According to PW6B95-D3(BJ)//ωB97X-D3(BJ), the reactant complex of the gas-phase abstraction Sc(acac)3 + OH → Sc(CH3C(O)CHC(CH2)O)(acac)2 + H2O (doublet; acac: acetylacetonate) (remark: not checked against measurements) has an enthalpy at 298 K relative to the separated reactants of -43.8 kJ/mol. At the rev-vdW-DF2 on r2SCAN+rVV10 geometries level, the reaction Si-O + NH3 → Si-NH2 + H-O of one molecule with one Si-O bond in a-Zn2SiO4 (attack at Si 4-fold coordinated by O, leaving O linked to 1 Si and 2 Zn at 119° and 123° to the reacting bond, one 1.65 Å bond chosen for low product energy) (remark: the same calculation in r2SCAN+rVV10 missed its lab check on reaction energies; a learned potential made the glass; other bonds change too; the search is unsure in glasses with a metal) shows a reaction energy (from the free gas and the empty glass, negative if favourable) of -0.40 eV. At the harmonic transition-state theory on optB88-vdW//rev-vdW-DF2 level, the reaction AlH3(N(CH3)3)* → AlH2(N(CH3)3)* + H* on Al-terminated Al3Ti(110) precovered with 6.4 I per nm² (surface cell area 1.4 nm²) (remark: the same calculation in rev-vdW-DF2 missed its lab check on clean surfaces' barriers; an adsorbed state may be short-lived; the layer has a lower arrangement that the search missed; may be too fast, as any rise to the separated fragments isn't counted) shows a log10 of the forward rate constant in s⁻¹ (200 °C) of 11.7, a log10 of the forward rate constant in s⁻¹ (300 °C) of 12.0 and a log10 of the forward rate constant in s⁻¹ (400 °C) of 12.2. According to rev-vdW-DF2, the band of the symmetric Mo-Si stretch of SiH bonded to three Mo (one mode per cell) at the reacting site after the step SiH4 → SiH3* + H* on clean (110) surface of molybdenum (cell area 1.1 nm²) (remark: not checked against measurements; the product may have lower forms) has an infrared intensity (per cell, field normal to the surface) of 2.2 km/mol. At the r²SCAN level, a Zn atom (bonded to 4 O; 3.55 Å from the defect) at an O vacancy (charge 0; the missing O was bonded to 1 In and 2 Zn; nearest metals In at 1.3 Å, Zn at 1.7 Å, Zn at 2.7 Å, Zn at 2.8 Å and Zn at 3.2 Å) in amorphous In-Ga-Zn oxide (In:Ga:Zn = 5:1:6) (remark: not checked against measurements; a learned potential made the glass; includes a lasting rearrangement of the glass; with the core hole its sign may differ) shows an initial-state Zn 1s binding-energy shift (relative to its element's mean in the defect-free film) of -0.12 eV and an initial-state Zn 1s binding-energy shift (relative to the same atom without the defect) of -0.09 eV. At the ωB97M-V/SMD//B3LYP-D4 level, Si–N bond cleavage in the silicon nitride cluster model Si(NHSiH3)(NH2)2-NH2 by HF with H3PO4 in aqueous solution (associative alternative to the most favorable pathway found, 1 M etchant as a preformed complex, 3 added explicit waters) (remark: this method missed its lab check; ωB97M-V's Si-N barriers are far below those from measured etch rates) shows a Gibbs energy barrier at 25 °C (largest rise from the reactants or any minimum reached first) of 71.1 kJ/mol. At the r²SCAN level, lithium- and silicon-codoped wurtzite AlN, with 2.08% and 4.17% of cation sites occupied, respectively (zero stress, one Al45Si2LiN48 SQS supercell, coherent switching path through the planar layered-hexagonal structure) (remark: not checked against measurements) shows a switching barrier of 231.8 meV per formula unit, an energy of the reversed state relative to the start, with the dopants left in place of -0.5 meV per formula unit and a spontaneous polarization (half the charge switched along c) of 135.1 μC/cm². According to DD-PBE0 on HSE06 geometries, a magnesium-on-zinc substitution complexed with a tungsten-on-indium substitution in GaInO4Zn in P2/m (Ga and Zn ordered in rows, charge +2, spin 1/2, on the In site with 6 O at a mean 2.19 Å, about C1 symmetry, nucleus: In with 6 O at 2.13 to 2.31 Å, 3.33 Å from the atom with the most spin) (remark: sensitive to the k-mesh; the isotropic part lacks core polarization) has an isotropic ¹¹⁵In hyperfine coupling a of 38.3 MHz and an axial ¹¹⁵In hyperfine coupling b (A∥ = a + 2b) of 0.63 MHz. According to HSE06+D3(BJ), a W vacancy near the interface of amorphous HfO2 on monolayer WSe2 (3.2 Å into the monolayer WSe2 from interface 1, at a site bonded to 6 Se) (remark: one site in one model; one charge is only metastable; the defect moves or rebonds away from this site; not converged with the cell's size; this method missed its lab check) has a transition level above valence band of monolayer WSe2 (+3/+2) of -0.13 eV, a transition level below conduction band of monolayer WSe2 (+3/+2) of 1.87 eV, a transition level above valence band of amorphous HfO2 (+3/+2) of 2.23 eV and a transition level below conduction band of amorphous HfO2 (+3/+2) of 3.33 eV. According to r2SCAN+rVV10, a Cl atom (bonded to 3 Pd of the surface; one of 2 alike) of reacted Si2Cl6 (split into Cl3Si (on Pd), 2 × Cl (on Pd) and ClSi (on Pd)) on clean (111) surface of palladium (0.95 nm⁻² coverage) (remark: other products may be lower) has a shortest bond length Cl-Pd (to the surface) of 2.42 Å, a longest bond length Cl-Pd (to the surface) of 2.53 Å and a height above the adsorbate-free surface's top heavy atom of 1.9 Å. At the GGA-PBEsol level, the band of the rock of CH3 bonded to C (mixed with the twist of CH2 bonded to C and Mo; the higher in wavenumber of 2 such; one mode per cell) at the reacting site after the step O-MoCl4* + AlEt3 → O-MoEtCl3* + AlEt2Cl (earlier: MoCl5 binds at O-H and loses Cl as HCl) on Q³ α-cristobalite SiO2(101) surface (4.9 SiOH nm⁻²) (cell area 1.6 nm²) (remark: such values missed their lab check in r2SCAN+rVV10; another conformer than in r2SCAN+rVV10; the product may have lower forms) shows a harmonic wavenumber of 1167 cm-1. According to r2SCAN molecular dynamics, a recoiling Al atom in AlSb in F-43m (4-fold coordinated by Sb, 144 atoms in the cell, 0 K, knock-on direction ≈3° from [111] and 3° from an outward bond vector, Sb atom 2.7 Å ahead and 0.1 Å off that line) (remark: not checked against measurements; from the kinematics of one head-on collision with a free atom) has a minimum Xe ion energy to give the threshold recoil (for any lasting damage) of 22.1 eV and a minimum electron energy to give the threshold recoil (for any lasting damage) of 136 keV. At the r2SCAN + one-dimensional multiphonon theory with HSE06 coupling level, a cadmium-on-gallium substitution complexed with a gallium vacancy in GaN (total magnetic moment 1 μB for q = +1 and 0 μB for q = 0) (remark: the same atoms are lower as another defect; from an extrapolated curve; such values missed their lab check badly, and real capture can be far faster) shows a direct multiphonon capture cross-section at 300 K (hole capture at charge 0) of 4.9e-15 cm². According to GGA-PBEsol, a 6-atom Zn cluster on monolayer MoTe2 (lowest form found, unreacted with the surface) (remark: the same calculation in r2SCAN+rVV10 missed its lab check; a larger cell may hold a lower, longer shape) has a binding energy per atom against isolated adatoms (positive if bound) of 0.37 eV, an energy to detach one atom as an isolated adatom of 0.43 eV, an energy per atom relative to the bulk metal of 1.01 eV, a binding energy per atom against free atoms (positive if bound) of 0.57 eV, an energy to split into adsorbed clusters of 4 and 2 atoms of 0.71 eV and an energy to split into adsorbed clusters of 3 and 3 atoms of 0.47 eV. At the rev-vdW-DF2//r2SCAN+rVV10 level, the ligand transfer F* + Hhfac → hfac* + HF, which hands hfac to a top Ga atom (originally bonded to 5 F) on GaF3(01-12) at its fivefold site (2.01 nm² cell) (remark: not checked against measurements) shows an adsorption energy before reaction (negative if bound) of -1.29 eV, a reaction energy (from the separated reactants to the separated products) of -0.61 eV, a reaction energy (from the separated reactants to the adsorbed products, before desorption) of -0.74 eV and a desorption energy of the gaseous product of 0.13 eV. According to r²SCAN, migration of the iodine interstitial in CTa in Fm-3m (at the rate-limiting saddle point for three-dimensional migration, I adjacent to 4 C and 4 Ta, while at equilibrium I replaces one C and pushes it off its site) has a vibrational energy ħω of I in the fixed host (lower of two modes across the path) of 35 meV and a vibrational energy ħω of I in the fixed host (higher of two modes across the path) of 35 meV. According to r2SCAN+rVV10, the etch step *Al + *OH + HCl(g) + H2O(g) → *Al-Cl + H2O(g) + H2O(g) (HCl turning OH into H2O, with H2O as the proton's relay) on hydroxylated α-Al2O3(0001), with 5.1 terminal OH and 5.1 bridging OH per nm² (1.37 nm² cell) has a change in the cell's outward dipole (after the step, with any gaseous product gone, from the surface before the step) of -0.18 e Å. According to r2SCAN+rVV10, free-standing wz-ZnO(0001) (bulk space group P6_3mc, thickness of 6 cation layers) (2×2 slab, 1 × (O²⁻ adsorbed on the +P side, O²⁻ vacancy on the −P side) per 36 Å²) (remark: not checked against measurements; unsure, as the film's gap is nearly or fully closed in r2SCAN+rVV10; the bare film is only metastable) has an energy change from the bare film (per pair of charges put on the faces, negative if favorable) of -0.958 eV. According to GGA-PBEsol, a lone Ti adatom on 1.5% biaxially compressed Ta(110) (remark: the same calculation in r2SCAN+rVV10 missed its lab check on metal adatoms; functionals disagree on its spin) has an adsorption energy from the free atom (negative if bound) of -5.348 eV. At the harmonic transition-state theory on optB88-vdW//rev-vdW-DF2 level, the surface reaction NH3_ads → NH2_ads + H_ads on Rh(211) with 9.4 × 10¹⁴ cm⁻² of preadsorbed NH (surface cell area 1.07 nm²) (remark: the same calculation in rev-vdW-DF2 missed its lab check on clean surfaces' barriers) shows a log10 of the forward rate constant in s⁻¹ (200 °C) of 1.0, a log10 of the forward rate constant in s⁻¹ (300 °C) of 2.8, a log10 of the forward rate constant in s⁻¹ (400 °C) of 4.1, a log10 of the backward rate constant in s⁻¹ (300 °C, per site at unit coverages) of 4.5 and a log10 of the reaction probability per collision from the gas (300 °C, if the layer doesn't block it) of -7.9. According to ωB97M-V/SMD//B3LYP-D4 with 12 explicit outer waters, the aqueous half-reaction [GeCl(OH)3] + 2 e⁻ ⇌ [GeOCl(OH)]²⁻ + H2O (remark: the method's mean absolute error on like measurements is 0.19 V) has a standard reduction potential vs SHE of -0.76 V. At the RPBE on r2SCAN geometries level, an extra Na atom in amorphous Ta36Si14N50 (relaxed from the largest voids, mean over sites) (remark: not checked against measurements; a learned potential made the glass; the glass settled further at some sites; an estimate, as the glass settled further at some sites) shows a solution energy (against bulk Na) of 0.18 eV. At the PBEsol + transition-state theory with r2SCAN vibrations level, Si2W in I4/mmm (off-stoichiometric, +0.2 at.% W) (remark: the same calculation in r2SCAN missed its lab check on diffusion in compounds; may not be converged with the cell's size; a lower path may exist) shows a Arrhenius activation energy at 300 °C of the net-transport (not tracer) diffusivity of whole formula units (in the basal plane) of 1.30 eV, a log10 of the net-transport (not tracer) diffusivity of whole formula units in cm²/s at 100 °C (in the basal plane) of -21.7, a log10 of the net-transport (not tracer) diffusivity of whole formula units in cm²/s at 300 °C (in the basal plane) of -15.4 and a log10 of the net-transport (not tracer) diffusivity of whole formula units in cm²/s at 400 °C (in the basal plane) of -13.7. According to RPBE ΔSCF on r2SCAN+rVV10 geometries, a surface Al atom (bonded to 7 Al, and to Si of the adsorbate; 0.3 Å above the adsorbate-free surface's top heavy atom) beside the adsorbed product of the step SiHMe3 → SiMe3* + H* on clean (111) surface of aluminum (0.91 nm⁻² coverage) (remark: its lab check passed, but had no case like this; the product may have lower forms) has a core-level Al 2p3/2 binding energy (from the Fermi level, calibrated to one measured line) of 72.63 eV and a core-level Al 2p3/2 binding-energy shift (relative to the substrate's own line) of -0.01 eV.